a-InGaZnO$_4$ at a low density of 4.75 g/cm³, O atom (neighbours Zn at 1.91 Å (which has 4 O), Ga at 1.92 Å (4 O), In at 2.11 Å (3 O); 2.08 Å from the defect) at an O vacancy with one H 4.1 Å away (charge 0; as H on metal; the missing O was bonded to 1 In and 2 Ga; the metals nearest to the vacant site are In at 1.7 Å, Ga at 2.3 Å, Zn at 2.3 Å, Zn at 3.8 Å and Ga at 3.8 Å) / LAK on r2SCAN geometries (remark: a learned potential made the glass; this form is never the stable one in HSE06) / net s spin on the atom (in its PAW sphere) 0.009 electrons / net p spin on the atom (in its PAW sphere) 0.074 electrons
amorphous GaZnO_x (Ga/Zn = 1/5), H atom (neighbours Zn at 1.68 Å (which has 3 O), Zn at 1.70 Å (3 O); nearest O at 2.52 and 2.62 Å) at an O vacancy with one H 3.4 Å away (charge 0; as H on metal; the missing O was bonded to 1 Ga and 3 Zn; the metals nearest to the vacant site are Ga at 1.6 Å, Zn at 1.9 Å, Zn at 2.4 Å, Zn at 2.5 Å and Zn at 3.3 Å) / LAK on r2SCAN geometries (remark: a learned potential made the glass; the structure isn't a minimum in HSE06; this form is never the stable one in HSE06) / net s spin on the atom (in its PAW sphere) 0.001 electrons
amorphous Ga-Zn oxide (Ga:Zn = 5:1), Zn atom (neighbours O at 1.96, 1.98, 2.01 and 2.03 Å; nearest metal Zn at 3.06 Å; 2.44 Å from the defect) at interstitial H (charge 0; as unbonded H; nearest metals Zn at 2.4 Å, Ga at 2.6 Å, Ga at 2.7 Å, Ga at 2.7 Å and Ga at 2.8 Å) / r2SCAN (remark: a learned potential made the glass; this form is never the stable one in HSE06) / net s spin on the atom (in its PAW sphere) -0.003 electrons / net p spin on the atom (in its PAW sphere) -0.003 electrons / net d spin on the atom (in its PAW sphere) 0.002 electrons
amorphous In-Ga-Zn-O (In:Ga:Zn = 2:3:1), In atom (neighbours O at 2.08, 2.14, 2.16, 2.21, 2.41 and 2.43 Å; nearest metal Ga at 3.08 Å; 5.07 Å from the defect) at an O vacancy with one H 3.4 Å away (charge 0; as H on metal; the missing O was bonded to 2 In and 2 Ga; the metals nearest to the vacant site are In at 2.2 Å, In at 2.3 Å, Zn at 2.4 Å, In at 2.7 Å and Ga at 3.2 Å) / r2SCAN (remark: a learned potential made the glass; this form is never the stable one in HSE06) / net s spin on the atom (in its PAW sphere) 0.003 electrons / net p spin on the atom (in its PAW sphere) 0.001 electrons / net d spin on the atom (in its PAW sphere) 0.000 electrons
amorphous GaZnO_x (Ga/Zn = 1/1), O atom (neighbours Ga at 1.91 Å (which has 4 O), Ga at 1.94 Å (4 O), Zn at 2.03 Å (4 O), Zn at 2.19 Å (3 O); 3.31 Å from the defect) at an O vacancy holding one H (charge 0; as H on metal; the missing O was bonded to 1 Ga and 3 Zn; nearest metals Zn at 1.7 Å, Zn at 2.0 Å, Ga at 2.2 Å, Zn at 2.7 Å and Zn at 3.0 Å) / HSE06 on r2SCAN geometries (remark: a learned potential made the glass; it may ionize in a larger cell; this form is never the stable one in HSE06) / net s spin on the atom (in its PAW sphere) 0.007 electrons / net p spin on the atom (in its PAW sphere) 0.034 electrons
amorphous In-Ga-Zn-O (In:Ga:Zn = 2:1:2), In atom (neighbours O at 2.02, 2.08, 2.08 and 2.09 Å; nearest metal Ga at 3.17 Å; 6.15 Å from the defect) at an O vacancy holding one H (charge 0; as H on metal; the missing O was bonded to 2 In and 1 Ga; nearest metals Ga at 1.6 Å, In at 1.7 Å, Ga at 3.3 Å, In at 3.4 Å and Zn at 3.5 Å) / r2SCAN (remark: a learned potential made the glass; it may ionize in a larger cell; this form is never the stable one in HSE06) / net s spin on the atom (in its PAW sphere) 0.001 electrons / net p spin on the atom (in its PAW sphere) 0.000 electrons / net d spin on the atom (in its PAW sphere) 0.000 electrons
amorphous In-Ga-Zn-O (In:Ga:Zn = 4:2:3), O atom (neighbours Zn at 1.98 Å (which has 4 O), Zn at 2.03 Å (4 O), In at 2.10 Å (3 O), In at 2.17 Å (4 O); 2.88 Å from the defect) at an O vacancy holding one H (charge 0; as H on metal; the missing O was bonded to 2 In and 1 Zn; nearest metals Zn at 1.8 Å, In at 1.8 Å, In at 3.3 Å, Ga at 3.5 Å and In at 3.5 Å) / r2SCAN (remark: a learned potential made the glass; it may ionize in a larger cell; this form is never the stable one in HSE06) / net s spin on the atom (in its PAW sphere) 0.008 electrons / net p spin on the atom (in its PAW sphere) 0.062 electrons
amorphous In-Zn oxide (In:Zn = 1:3), Zn atom (neighbours O at 1.94, 1.96, 2.03 and 2.19 Å; nearest metal Zn at 3.08 Å; 7.52 Å from the defect) at an O vacancy holding one H (charge 0; as H on metal; the missing O was bonded to 2 In and 2 Zn; nearest metals In at 2.0 Å, Zn at 2.1 Å, Zn at 2.3 Å, In at 2.6 Å and Zn at 2.7 Å) / LAK on r2SCAN geometries (remark: a learned potential made the glass; it may ionize in a larger cell; this form is never the stable one in HSE06) / net s spin on the atom (in its PAW sphere) 0.004 electrons / net p spin on the atom (in its PAW sphere) 0.003 electrons / net d spin on the atom (in its PAW sphere) 0.002 electrons